First-principles data

adsorbed CCCC(C)O on Al-terminated θ-CuAl2(001) was studied in rev-vdW-DF2 (remark: the surface itself rearranges), where its nearest-neighbour C_ads–Al_surf distance equals 1.95 Å, its nearest-neighbour O_ads–Al_surf distance equals 1.82 Å, its d_max(C-C) within the adsorbate equals 1.43 Å and its internal C-O bond length of the adsorbate equals 1.36 Å.
CH3CH2CH2 adsorbed on the (100) facet of RuAl with Al as the terminating layer was studied in rev-vdW-DF2, where its nearest-neighbour C_ads–Al_surf distance equals 2.02 Å and its d(C–C) in the adsorbate equals 1.53 Å.
Within rev-vdW-DF2, a CH3C(C)CH2 adsorbate on γ-phase TiAl(110) with Al termination is found to have a nearest-neighbour C_ads–Al_surf distance of 2.06 Å, a nearest-neighbour C_ads–Ti_surf distance of 2.15 Å, a d_max(C-C) within the adsorbate of 1.50 Å and an internal C-H bond length of the adsorbate of 1.10 Å.
Within rev-vdW-DF2, adsorbed cyclic CCCCHCH on the IrAl(110) surface exposing both Al and Ir is found to have a nearest-neighbour C_ads–Al_surf distance of 1.98 Å, a nearest-neighbour C_ads–Ir_surf distance of 2.09 Å, a d_max(C-C) within the adsorbate of 1.49 Å and a maximum C-H bond length within the adsorbate of 1.10 Å.
Within rev-vdW-DF2, CH2CH adsorbed on the Al/Ni termination of NiAl(110) is found to have a nearest-neighbour C_ads–Al_surf distance of 1.98 Å, a nearest-neighbour C_ads–Ni_surf distance of 2.11 Å, a maximum C-H bond length within the adsorbate of 1.14 Å and a d(C–C) in the adsorbate of 1.41 Å.
Within rev-vdW-DF2, CH3C(O)CHCCH2 adsorbed on Al/Sc-terminated Al3Sc(111) is found to have a nearest-neighbour C_ads–Al_surf distance of 2.03 Å, a nearest-neighbour C_ads–Sc_surf distance of 2.27 Å, a nearest-neighbour O_ads–Al_surf distance of 1.89 Å, a nearest-neighbour O_ads–Sc_surf distance of 2.15 Å, a d_max(C-C) within the adsorbate of 1.54 Å and an internal C-O bond length of the adsorbate of 1.38 Å.
Within rev-vdW-DF2, CH2NH2 adsorbed on the (110) facet of Al3Ta with Al as the terminating layer is found to have a nearest-neighbour C_ads–Al_surf distance of 2.05 Å, a nearest-neighbour N_ads–Al_surf distance of 2.03 Å, an internal C-H bond length of the adsorbate of 1.10 Å, an internal C-N bond length of the adsorbate of 1.51 Å and an internal N-H bond length of the adsorbate of 1.03 Å.
Within rev-vdW-DF2, CHCHCC adsorbed on the (110) facet of Al3Ti with Al as the terminating layer is found to have a nearest-neighbour C_ads–Al_surf distance of 1.96 Å, a nearest-neighbour C_ads–Ti_surf distance of 2.15 Å, a d_max(C-C) within the adsorbate of 1.41 Å and a maximum C-H bond length within the adsorbate of 1.10 Å.